Calculated properties

With r²SCAN+rVV10, we obtain for RhSeF [P3m1] (at 600 K) a phononic part of the thermal conductivity for heat flow along the crystallographic a axis of 12 W m⁻¹ K⁻¹, a κL along b of 12 W m⁻¹ K⁻¹ and a κL,c of 1.4 W m⁻¹ K⁻¹.
With HSE06+SOC, we obtain for free holes in CaBiO(CO3)F [Pcca] (remark: The holes are so heavy that they may hop rather than move in bands, which the calculation assumes) a Seebeck coefficient at 600 K and a carrier concentration of 1e+18 cm⁻³ of 836 μV/K, a Seebeck coefficient at 600 K and a carrier concentration of 1e+19 cm⁻³ of 637 μV/K, a Seebeck coefficient at 600 K and a carrier concentration of 1e+20 cm⁻³ of 439 μV/K and a Seebeck coefficient at 600 K and a carrier concentration of 1e+21 cm⁻³ of 238 μV/K.
With r²SCAN, we obtain for Ba2GaNbO6 [Fm-3m] (at 300 K) a percentage ratio of third-order to harmonic forces under classical thermal sampling of 14, a percentage contribution of four-phonon processes to the scattering of heat-carrying phonons of 6 and a tunnelling contribution as a percentage of thermal conductivity of 7.
Calculations on σ-nickel diphosphate [P21/c] (at 300 K) with r²SCAN+U yield a frequency at 50% cumulative lattice thermal conductivity for 100 nm grains of 82 cm⁻¹ and a frequency at 90% cumulative lattice thermal conductivity for 100 nm grains of 237 cm⁻¹.
With r²SCAN, we obtain for V3Zn2N [P4132] a V root mean square displacement (1D RMSD) at 298 K of 0.056 Å, a Zn root mean square displacement (1D RMSD) at 298 K of 0.064 Å and a N root mean square displacement (1D RMSD) at 298 K of 0.062 Å.
With r²SCAN, we obtain for Sm2SiO4Se [Pbcm] a Sm root mean square displacement (1D RMSD) at 298 K of 0.075 Å, a Si root mean square displacement (1D RMSD) at 298 K of 0.061 Å, an O root mean square displacement (1D RMSD) at 298 K of 0.076 Å and a Se root mean square displacement (1D RMSD) at 298 K of 0.091 Å.
With r²SCAN+U, we obtain for α-MnMoO4-type chromium orthovanadate [C2/m] an E_f of -2.4 eV per atom.
Calculations on SrYb2O4 [Pnma] with HSE yield a high-frequency dielectric constant of 3.75, an optical index n of 1.94, an optical birefringence of 0.053, a reflectivity below the band gap of 0.102 and an αe of 11.2 Å³ per formula unit.
With r²SCAN, we obtain for EuTaO4 [P2/c] (at 600 K) a phononic part of the thermal conductivity for heat flow along the crystallographic a axis of 4.1 W m⁻¹ K⁻¹, a κL along b of 3.0 W m⁻¹ K⁻¹ and a κL,c of 4.3 W m⁻¹ K⁻¹.
With r²SCAN, we obtain for weberite-type Y3TaO7 [C2221] a highest polar longitudinal optical phonon frequency of 894 cm⁻¹.
With r²SCAN, we obtain for La2MnAgAs2O2 [P-4m2] an average on-site IFC (La) of 157 N/m, an average on-site IFC (Mn) of 89 N/m, an average on-site IFC (Ag) of 81 N/m, an average on-site IFC (As) of 95 N/m and an average on-site IFC (O) of 125 N/m.
Calculations on MnFeGaO4 [Imma] (at 300 K) with r²SCAN+U yield a median mean free path of heat-carrying phonons of 130 nm, a median group speed of heat-conducting phonon modes of 3.8 km s⁻¹ and a τ_median of heat-conducting phonons of 30 ps.